formula, system, method, remark, result
bare W(100), "one impact of a neutral 15 eV He atom, incident along the normal, on a line that passes 1.45 Å from W at the top and 1.35 Å from W 1.5 Å below the top, slab at 0 K, depths below the host's highest atom, negative above it", r2SCAN molecular dynamics, "one trajectory, not a mean", instantaneous depth of the bombarding particle 16.2 fs into the trajectory 0.67 angstrom; instantaneous depth of the bombarding particle 19.6 fs into the trajectory 1.25 angstrom; instantaneous depth of the bombarding particle 27.5 fs into the trajectory 2.31 angstrom; instantaneous depth of the bombarding particle 45.3 fs into the trajectory 3.99 angstrom; instantaneous depth of the bombarding particle 85.5 fs into the trajectory 5.94 angstrom; instantaneous depth of the bombarding particle 164.5 fs into the trajectory 6.83 angstrom
clean Pt(111) surface, "one impact of a neutral 4 eV Xe atom, polar angle of incidence 45°, impact parameters of 1.72 Å and 1.99 Å with respect to two first-layer Pt atoms, surface temperature 0 K, depth counted downward from the top host atom", r2SCAN molecular dynamics, "one trajectory, not a mean", instantaneous depth of the bombarding particle 1.3 fs into the trajectory -4.32 angstrom; instantaneous depth of the bombarding particle 27.2 fs into the trajectory -3.86 angstrom; instantaneous depth of the bombarding particle 53.7 fs into the trajectory -3.40 angstrom; instantaneous depth of the bombarding particle 80.2 fs into the trajectory -2.93 angstrom; instantaneous depth of the bombarding particle 107.3 fs into the trajectory -2.49 angstrom; instantaneous depth of the bombarding particle 136.7 fs into the trajectory -2.15 angstrom
"clean Si(100) (p(2×2), buckled dimers)", "one impact of a neutral 50 eV Ar atom, incident at 30° from the normal, on a line that passes 0.40 Å from Si 0.7 Å below the top and 1.33 Å from Si 1.4 Å below the top, slab at 0 K, at the moment of the greatest force on the projectile", r2SCAN molecular dynamics, "the slab is thin for this impact; one trajectory, not a mean", height of the topmost host atom minus that of the projectile -0.40 angstrom
graphite(0001) slab, "one impact of a neutral 5 eV Ar atom, polar angle of incidence 60°, impact parameters of 1.42 Å and 1.17 Å with respect to two first-layer C atoms, surface temperature 0 K, depth counted downward from the top host atom", r2SCAN molecular dynamics, "one trajectory, not a mean", instantaneous depth of the bombarding particle 1.3 fs into the trajectory -3.42 angstrom; instantaneous depth of the bombarding particle 15.6 fs into the trajectory -3.06 angstrom; instantaneous depth of the bombarding particle 28.6 fs into the trajectory -2.76 angstrom; instantaneous depth of the bombarding particle 41.6 fs into the trajectory -2.49 angstrom; instantaneous depth of the bombarding particle 57.2 fs into the trajectory -2.29 angstrom; instantaneous depth of the bombarding particle 65 fs into the trajectory -2.25 angstrom